DFT results

amorphous SiO2 film surface with an areal OH density of 4.1/nm², reaction O-[C5H13O2Si]* + HfCp2Me2 → O-Hf(C5H5)2Me* + [C5H13O2Si]Me (HfCp2Me2 = bis(cyclopentadienyl)dimethylhafnium) at a full inhibitor layer of trimethoxy(propyl)silane (bound by Si(nPr)(OMe)3 + H* → SiC5H13O2* + CH4O; 2.8 per nm²), 1.45 nm² surface unit cell by ωB97M-V//r²SCAN+rVV10 (remark: not checked against measurements; from a constrained structure, not a true saddle; one patch of a glass that a learned potential made; the slab has a lower form) => transition-state energy referenced to the reactants at infinite separation 2.35 eV, energy barrier with respect to the adsorbed state 3.05 eV
gaseous TaI4, 10 Pa in 100 Pa of N2 by unimolecular rate theory on r²SCAN-D4//PBE0-D3(BJ) (remark: the same calculation in ωB97M-V missed its lab check on main-group rates) => upper bound on the total one-step unimolecular decomposition rate constant, as log10(k/s⁻¹), at 100 °C -24.9, upper bound on the total one-step unimolecular decomposition rate constant, as log10(k/s⁻¹), at 200 °C -16.5, upper bound on the total one-step unimolecular decomposition rate constant, as log10(k/s⁻¹), at 300 °C -11.2, upper bound on the total one-step unimolecular decomposition rate constant, as log10(k/s⁻¹), at 400 °C -7.6, lower-limit temperature for total one-step unimolecular decomposition at 0.01 s⁻¹ 675 °C
atomic N adsorbed on bare wurtzite ZnO(10-10), areal density of adsorbates: 0.75 nm⁻² by HSE06-D3//r²SCAN+rVV10 (remark: not checked against measurements; a bond of the surface opens) => E_ads (negative for stable adsorption) -1.83 eV, adsorption energy referenced to half a gas-phase N2 molecule 3.08 eV
an extra Rb atom in fluorosilicate glass (SiOF) with 7% F, charge +1, mean over cells by HSE06 on r²SCAN geometries (remark: not checked against measurements; the glass is a bond-switching model) => migration energy barrier to a distance of 10 Å, referenced to the lowest site 1.35 eV
InGaZnO4 (amorphous), O atom (bonded to 1 In, 1 Ga and 2 Zn at 1.99 to 2.23 Å), undefected host, quenched structure no. 7 by r²SCAN with semicore states (remark: such values missed their lab check; a learned potential made the glass) => NQCC C_Q for ¹⁷O 1.64 MHz
clean Mo(110) surface, reaction MoO2Cl2 → MoO2Cl* + Cl* at a full inhibitor layer of methanethiol (bound by MeSH → CH3S* + ½ H2; 7.8 per nm²), 1.54 nm² supercell, gas pressure 10 Pa by transition-state theory on rev-vdW-DF2//r²SCAN+rVV10 (remark: not checked against measurements; an inhibitor lifts off the surface, over an unknown barrier; an unconfirmed saddle; includes a rearrangement of the surface; the adsorbed precursor is ionized, so this holds only at about one per cell; the inhibitors move aside, over an unknown barrier; with estimated vibrations) => log10(k/s⁻¹) from the adsorbed state at 400 °C 4.6
CO(ads) on Ru(10-15), 1.35 nm² surface supercell by optB88-vdW//rev-vdW-DF2 (remark: a forced packing, past saturation) => E_ads per adsorbate at 17.7 nm⁻² (average, negative = bound) -1.17 eV
amorphous indium-gallium oxide (3:1 In:Ga), H atom (neighbours Ga at 1.62 Å (which has 3 O), In at 1.95 Å (5 O); nearest O at 2.51 and 2.65 Å; H at 2.10 Å) at an O vacancy holding two H (charge 0; as two H on metals; the missing O was bonded to 2 In and 2 Ga; nearest metals Ga at 2.1 Å, In at 2.1 Å, Ga at 2.2 Å, In at 2.5 Å and Ga at 3.3 Å) by r²SCAN (remark: such values missed their lab check, which had only other elements; a learned potential made the glass) => C_Q(²H) 0.093 MHz, electric field gradient asymmetry parameter 0.02
gaseous Ca(O2CH)2, name: bis(formato)calcium by ωB97M-V without VV10//ωB97X-D3(BJ) => permanent electric dipole moment 0.01 D
the aqueous cleavage of the Si-N bond of Si(SiH3)(NH2)2-NHSiH3 (a cluster model of silicon-rich nitride) by HF2⁻, 3 further explicit waters, etchant at 1 mol/L, associative path by ωB97M-V/SMD//B3LYP-D4 (remark: this method missed its lab check) => electronic energy change on forming the reactant complex from the isolated reactants -46.9 kJ/mol, Eel(TS1, Si-F formation) − Eel(separated reactants) -45.1 kJ/mol, first-intermediate (adduct) electronic energy relative to the free reactants -111.9 kJ/mol, electronic energy of the second transition state (formation of the Si–F bond) with respect to the isolated reactants -50.6 kJ/mol, Eel(INT2, adduct) − Eel(separated reactants) -85.7 kJ/mol, E_elec(TS3, H transfer) − ΣE_elec(isolated reactants) -54.4 kJ/mol
adsorbed CCHCHCCHC on Rh(111) with preadsorbed CO at 4.0 per nm², 1.01 nm² surface supercell by optB88-vdW//rev-vdW-DF2 (remark: the same calculation in rev-vdW-DF2 missed its lab check on clean surfaces) => formation energy ΔEf with respect to gaseous CH4 and H2 6.40 eV, ΔE_ads relative to the clean surface (positive = weaker adsorption) 0.03 eV
Si(100)-(2×1), with one H on each dimer atom, recoil ejection of H from the surface, kick 25° from the outward normal at a random open azimuth to the H atom, which has 1 H-Si bond to the surface and is outermost, 1.18 nm² cell at 0 K by r²SCAN molecular dynamics (remark: this method missed its lab check on differences between elements' cohesive energies) => threshold recoil energy 3.77 eV, threshold recoil energy / frozen-atom removal energy 1.07